Q: What does r²SCAN give for AgAu2Zn3 (No. 65)?
A: The interband imaginary permittivity ε″ at 3 eV is 11 and the interband imaginary permittivity ε″ at 5 eV is 3.3.

Q: What does r²SCAN give for Al8C3N4 (R-3m)?
A: The interband imaginary permittivity ε″ at 3 eV is 0.42 and the interband imaginary permittivity ε″ at 5 eV is 2.9.

Q: What does r²SCAN give for Sc3Ir2Cu (P4/mmm)?
A: The interband imaginary permittivity ε″ at 3 eV is 7.9 and the interband imaginary permittivity ε″ at 5 eV is 16.

Task: estimate the r²SCAN result for SSe5Ti4 (No. 12).
Answer: interband imaginary permittivity ε″ at 3 eV 7.7 and interband imaginary permittivity ε″ at 5 eV 7.0

Q: What does r²SCAN give for HfZrS (P3m1)?
A: The interband imaginary permittivity ε″ at 0.5 eV is 32, the interband imaginary permittivity ε″ at 0.75 eV is 30, the interband imaginary permittivity ε″ at 1 eV is 29, the interband imaginary permittivity ε″ at 1.25 eV is 25, the interband imaginary permittivity ε″ at 1.5 eV is 23 and the interband imaginary permittivity ε″ at 2 eV is 17.

Task: estimate the r²SCAN result for h-PRuZr (No. 189).
Answer: interband imaginary permittivity ε″ at 3 eV 20 and interband imaginary permittivity ε″ at 5 eV 9.5

Task: estimate the r²SCAN result for Ti2Pd3Au3 (R32).
Answer: interband imaginary permittivity ε″ at 0.5 eV 10, interband imaginary permittivity ε″ at 0.75 eV 2.4, interband imaginary permittivity ε″ at 1 eV 9.9, interband imaginary permittivity ε″ at 1.25 eV 29, interband imaginary permittivity ε″ at 1.5 eV 35 and interband imaginary permittivity ε″ at 2 eV 18

Task: estimate the r²SCAN result for In (No. 166).
Answer: interband imaginary permittivity ε″ at 3 eV 3.6 and interband imaginary permittivity ε″ at 5 eV 0.79

Task: estimate the r²SCAN result for CuNi8Sc3 (No. 160).
Answer: interband imaginary permittivity ε″ at 0.5 eV 100, interband imaginary permittivity ε″ at 0.75 eV 73, interband imaginary permittivity ε″ at 1 eV 41, interband imaginary permittivity ε″ at 1.25 eV 39, interband imaginary permittivity ε″ at 1.5 eV 36 and interband imaginary permittivity ε″ at 2 eV 20

Q: What does r²SCAN give for AgAlZr2 (No. 139)?
A: The interband imaginary permittivity ε″ at 0.5 eV is 68, the interband imaginary permittivity ε″ at 0.75 eV is 40, the interband imaginary permittivity ε″ at 1 eV is 27, the interband imaginary permittivity ε″ at 1.25 eV is 22, the interband imaginary permittivity ε″ at 1.5 eV is 15 and the interband imaginary permittivity ε″ at 2 eV is 13.

Task: estimate the r²SCAN result for CuRu2Sc3 (No. 123).
Answer: interband imaginary permittivity ε″ at 0.5 eV 65, interband imaginary permittivity ε″ at 0.75 eV 36, interband imaginary permittivity ε″ at 1 eV 22, interband imaginary permittivity ε″ at 1.25 eV 19, interband imaginary permittivity ε″ at 1.5 eV 16 and interband imaginary permittivity ε″ at 2 eV 13

Task: estimate the r²SCAN result for OOsSc3 (No. 63).
Answer: interband imaginary permittivity ε″ at 3 eV 13 and interband imaginary permittivity ε″ at 5 eV 9.3

Task: estimate the r2SCAN+rVV10 result for S2SeSn3 (No. 164).
Answer: interband imaginary permittivity ε″ at 3 eV 21 and interband imaginary permittivity ε″ at 5 eV 5.7

Task: estimate the r²SCAN result for Ca2Ga2LaPd4 (No. 12).
Answer: interband imaginary permittivity ε″ at 0.5 eV 96, interband imaginary permittivity ε″ at 0.75 eV 49, interband imaginary permittivity ε″ at 1 eV 35, interband imaginary permittivity ε″ at 1.25 eV 23, interband imaginary permittivity ε″ at 1.5 eV 15 and interband imaginary permittivity ε″ at 2 eV 8.7

Q: What does r²SCAN give for AsNTcTh (No. 129)?
A: The interband imaginary permittivity ε″ at 0.5 eV is 13, the interband imaginary permittivity ε″ at 0.75 eV is 8.9, the interband imaginary permittivity ε″ at 1 eV is 7.5, the interband imaginary permittivity ε″ at 1.25 eV is 7.6, the interband imaginary permittivity ε″ at 1.5 eV is 7.2 and the interband imaginary permittivity ε″ at 2 eV is 15.

Task: estimate the r²SCAN result for Ba4ZnIn3 (P4/mmm).
Answer: interband imaginary permittivity ε″ at 3 eV 3.7 and interband imaginary permittivity ε″ at 5 eV 3.4

Task: estimate the r2SCAN+rVV10 result for AsGePSn (No. 156).
Answer: interband imaginary permittivity ε″ at 0.5 eV 0.00, interband imaginary permittivity ε″ at 0.75 eV 0.39, interband imaginary permittivity ε″ at 1 eV 5.5, interband imaginary permittivity ε″ at 1.25 eV 21, interband imaginary permittivity ε″ at 1.5 eV 19 and interband imaginary permittivity ε″ at 2 eV 21

Q: What does r²SCAN give for La2Pd8P (Amm2)?
A: The interband imaginary permittivity ε″ at 0.5 eV is 56, the interband imaginary permittivity ε″ at 0.75 eV is 41, the interband imaginary permittivity ε″ at 1 eV is 33, the interband imaginary permittivity ε″ at 1.25 eV is 30, the interband imaginary permittivity ε″ at 1.5 eV is 29 and the interband imaginary permittivity ε″ at 2 eV is 25.

Task: estimate the r2SCAN+rVV10 result for Ca3Pd2Sr (No. 12).
Answer: interband imaginary permittivity ε″ at 3 eV 4.4 and interband imaginary permittivity ε″ at 5 eV 2.8

Task: estimate the r²SCAN result for NiAs-type ZrTe (P63/mmc).
Answer: interband imaginary permittivity ε″ at 3 eV 9.8 and interband imaginary permittivity ε″ at 5 eV 11

Task: estimate the r²SCAN result for Ba4ZnNb3O12 (Im-3m).
Answer: interband imaginary permittivity ε″ at 3 eV 0.10 and interband imaginary permittivity ε″ at 5 eV 5.0

Q: What does r²SCAN give for Pd5SiY (No. 123)?
A: The interband imaginary permittivity ε″ at 0.5 eV is 1.1, the interband imaginary permittivity ε″ at 0.75 eV is 5.4, the interband imaginary permittivity ε″ at 1 eV is 12, the interband imaginary permittivity ε″ at 1.25 eV is 25, the interband imaginary permittivity ε″ at 1.5 eV is 28 and the interband imaginary permittivity ε″ at 2 eV is 25.

Q: What does r²SCAN give for La3Mg5 (No. 229)?
A: The interband imaginary permittivity ε″ at 3 eV is 7.7 and the interband imaginary permittivity ε″ at 5 eV is 6.8.

Q: What does r²SCAN give for CaRu2Ta (No. 123)?
A: The interband imaginary permittivity ε″ at 0.5 eV is 38, the interband imaginary permittivity ε″ at 0.75 eV is 23, the interband imaginary permittivity ε″ at 1 eV is 20, the interband imaginary permittivity ε″ at 1.25 eV is 22, the interband imaginary permittivity ε″ at 1.5 eV is 18 and the interband imaginary permittivity ε″ at 2 eV is 14.

Task: estimate the r²SCAN result for AlAu2Zn (No. 12).
Answer: interband imaginary permittivity ε″ at 3 eV 9.8 and interband imaginary permittivity ε″ at 5 eV 3.1

Q: What does r²SCAN give for IrNi3 (No. 65)?
A: The interband imaginary permittivity ε″ at 0.5 eV is 111, the interband imaginary permittivity ε″ at 0.75 eV is 75, the interband imaginary permittivity ε″ at 1 eV is 54, the interband imaginary permittivity ε″ at 1.25 eV is 40, the interband imaginary permittivity ε″ at 1.5 eV is 35 and the interband imaginary permittivity ε″ at 2 eV is 27.

Q: What does r²SCAN give for Sc3GaN (Pm-3m)?
A: The interband imaginary permittivity ε″ at 0.5 eV is 0.00, the interband imaginary permittivity ε″ at 0.75 eV is 0.00, the interband imaginary permittivity ε″ at 1 eV is 0.06, the interband imaginary permittivity ε″ at 1.25 eV is 7.2, the interband imaginary permittivity ε″ at 1.5 eV is 17 and the interband imaginary permittivity ε″ at 2 eV is 23.

Q: What does r²SCAN give for Ca4NRh (No. 15)?
A: The interband imaginary permittivity ε″ at 3 eV is 6.2 and the interband imaginary permittivity ε″ at 5 eV is 3.7.

Task: estimate the r²SCAN result for GeSiV6 (No. 200).
Answer: interband imaginary permittivity ε″ at 0.5 eV 76, interband imaginary permittivity ε″ at 0.75 eV 47, interband imaginary permittivity ε″ at 1 eV 40, interband imaginary permittivity ε″ at 1.25 eV 45, interband imaginary permittivity ε″ at 1.5 eV 33 and interband imaginary permittivity ε″ at 2 eV 32

Q: What does r²SCAN give for Ca4PtBi (C2/c)?
A: The interband imaginary permittivity ε″ at 3 eV is 7.8 and the interband imaginary permittivity ε″ at 5 eV is 4.9.

Task: estimate the r²SCAN result for Mg3Zn2Ga9 (Immm).
Answer: interband imaginary permittivity ε″ at 3 eV 15 and interband imaginary permittivity ε″ at 5 eV 2.7

Task: estimate the r²SCAN result for Au3Ca8Pd2 (No. 65).
Answer: interband imaginary permittivity ε″ at 0.5 eV 72, interband imaginary permittivity ε″ at 0.75 eV 53, interband imaginary permittivity ε″ at 1 eV 36, interband imaginary permittivity ε″ at 1.25 eV 31, interband imaginary permittivity ε″ at 1.5 eV 21 and interband imaginary permittivity ε″ at 2 eV 7.3